[PET-OMat-S (machine-learned potential)] Li₄AsCl [R-3m]: elastic constant C44 = 8.48 GPa
[PET-MAD-S 1.6+D3(BJ) (machine-learned potential)] Mg₃SSe₂ [P3m1]: elastic constant C44 = 15.28 GPa, ν (Hill average) = 0.343, polycrystalline longitudinal elastic wave velocity v_l = 5.067 km/s, v_t (polycrystal) = 2.480 km/s, Debye temperature derived from elastic moduli = 284.8 K